Simulation summary

With ωB97M-V//r²SCAN+rVV10, we obtain for the reaction O-H* + ZnEt2 → O-ZnEt* + C2H6 (ZnEt2 = diethylzinc) on a-Al$_{2}$O$_{3}$ (7.2 OH/nm²) (supercell area of 1.11 nm²) (remark: r2SCAN+rVV10 missed its lab check on barriers; one patch of a glass that a learned potential made; the slab has a lower form) an activation barrier from the adsorbed state of 0.59 eV and an E$_{TS}$ − E(separated reactants) of -0.57 eV.